Computed values

With HSE06 ΔSCF on r2SCAN geometries, we obtain for an O atom (neighbours Zn at 1.88 Å (which has 3 O), In at 2.06 Å (4 O), In at 2.12 Å (5 O); 2.43 Å from the defect) at an O vacancy (charge +2; the missing O was bonded to 3 In and 1 Ga; nearest metals In at 2.4 Å, In at 2.5 Å, Ga at 2.6 Å, In at 2.8 Å and Zn at 3.4 Å) in amorphous 5:1:6 indium-gallium-zinc oxide (remark: not checked against measurements; a learned potential made the glass; without the cell's charged background, about 0.2 eV higher per unit of positive charge) a XPS chemical shift ΔE_b of the O 1s level relative to its mean in the defect-free film of 0.29 eV.

Calculations on the transition state for inward diffusion of Cl at RhAl(110) with mixed Al/Rh termination (areal density 1.3 Cl nm⁻², hop between the lowest-energy on-surface site and the lowest-energy site 2.15–4.3 Å beneath the surface) with rev-vdW-DF2 (remark: the saddle leads to a state with a displaced host atom) yield a vertical offset of Cl above the highest atoms of the clean substrate of -2.80 angstrom and a Cl Bader charge of -0.96 e.